Calculated properties

formula	symmetry	case	functional	remark	result
In2AlNAs2	Imm2	+1.2% shear strain between [001] and [010]	SCAN	-	near-Fermi-level density of states (DOS, window half-width ≈ 0.2 eV) 0.052 states/eV per atom
monoclinic CoNi$_3$GeSi$_3$	Pm, No. 6	+1% isotropic strain within the (001) plane	DFT-PBEsol	doubtful: the average over energy may be far from the value at the Fermi level itself, and can even change the other way	near-Fermi-level density of states (DOS, window half-width ≈ 0.2 eV) 0.285 states/eV per atom
tetragonal iron telluride (FeTe)	P4/nmm, No. 129	cell parameters taken from FeSe	r²SCAN+rVV10	-	near-Fermi-level density of states (DOS, window half-width ≈ 0.2 eV) 0.433 states/eV per atom; mean Fermi velocity ⟨v$_F$⟩ 4.860 10⁵ m/s; spin polarisation near the Fermi level 11.89 %; maximum site-projected spin moment 2.262 Bohr magnetons
TiTaNbMo3	Cmm2	-	DFT-r2SCAN	-	near-Fermi-level density of states (DOS, window half-width ≈ 0.2 eV) 0.921 states/eV per atom
trigonal PbGe$_7$	P3m1, No. 156	-	DFT-PBEsol	-	near-Fermi-level density of states (DOS, window half-width ≈ 0.2 eV) 0.146 states/eV per atom
bcc gold	-	-	DFT-PBE	-	near-Fermi-level density of states (DOS, window half-width ≈ 0.2 eV) 0.292 states/eV per atom; mean Fermi velocity ⟨v$_F$⟩ 13.73 10⁵ m/s
rhombohedral CdSnSeTe	R3m, No. 160	-	WC	-	near-Fermi-level density of states (DOS, window half-width ≈ 0.2 eV) 0.183 states/eV per atom; mean Fermi velocity ⟨v$_F$⟩ 5.234 10⁵ m/s
TiZrNTe2	-	sheet, +1.5% biaxial strain in its plane	DFT-r2SCAN	-	near-Fermi-level density of states (DOS, window half-width ≈ 0.2 eV) 0.376 states/eV per atom
SnMoTe$_4$	-	two-dimensional (2D) nanosheet	DFT-r2SCAN	-	near-Fermi-level density of states (DOS, window half-width ≈ 0.2 eV) 0.483 states/eV per atom
tetragonal bismuth chromite (BiCrO$_3$)	P4mm, No. 99	-	DFT-PBEsol	not the ground state; doubtful	near-Fermi-level density of states (DOS, window half-width ≈ 0.2 eV) 0.079 states/eV per atom; spin polarisation near the Fermi level 81.17 %
Cu2AuSn	Fm-3m	on the lattice of Cu2CoSn	DFT-PBEsol	-	near-Fermi-level density of states (DOS, window half-width ≈ 0.2 eV) 0.201 states/eV per atom; mean Fermi velocity ⟨v$_F$⟩ 12.78 10⁵ m/s
hexagonal Ni$_6$GaSn	P-6m2, No. 187	+3.6% isotropic strain within the (0001) plane	DFT (LDA)	doubtful	near-Fermi-level density of states (DOS, window half-width ≈ 0.2 eV) 0.668 states/eV per atom